Computed values

According to DFT (PBEsol), Zr diffusion along the Cu(111)/Ti(0001) coincidence interface (domain matching at 4:3 surface unit cells, 30° twist, Ti carrying strains of -0.6% and -0.6%) (remark: the same calculation in r2SCAN missed its lab check; an idealized interface; may depend on the cell's width) has a migration energy of the Zr–vacancy pair on Cu sites along [-101] of 0.86 eV, a migration energy of the Zr–vacancy pair on Cu sites along [1-21] of 0.86 eV, a migration energy of the Zr interstitial or interstitialcy along [-101] of 1.73 eV and a migration energy of the Zr interstitial or interstitialcy along [1-21] of 1.73 eV.

According to RPBE, Zr diffusion along the coincidence interface of Cu(001) with TiN(001) (near-coincidence 13:9 cell, rotated through 33.7°, TiN layer under 1.5% and 1.5% in-plane strain) (remark: the same calculation in r2SCAN missed its lab check; an idealized interface) has a migration energy of the Zr–vacancy pair on Cu sites along [110] of 1.60 eV and a migration energy of the Zr–vacancy pair on Cu sites along [-110] of 1.60 eV.